Calculated properties

| Formula | Space group | Case | Theory | Remark | Result |
|---|---|---|---|---|---|
| 4H-SiC | P63mc | Mg on Si's site next to interstitial O, 4H polytype, charge -2, on the Si site with 4 C at 1.88 to 1.89 Å and the C site with 4 Si at 1.88 to 1.90 Å, atom: Mg with 1 O at 1.89 Å and 4 C at 2.06 to 2.18 Å, part of the defect | r²SCAN | - | Bader charge of Mg (ground state) 1.58 e |
| Mo | Im-3m | cleavage through a sheet of Mg on Mo sites in the (100) plane, 2.52 Mg per nm² or 1 per 4 primitive cells of the plane, neutral cell, cut between atomic planes 1.58 Å apart, with Mg in the crystal before cleaving | r²SCAN | r2SCAN probably overstates the clean faces' magnetism | Bader charge of Mg 1.51 e; shortest Mg-Mo distance 2.773 Å; expansion normal to the sheet 0.02 Å |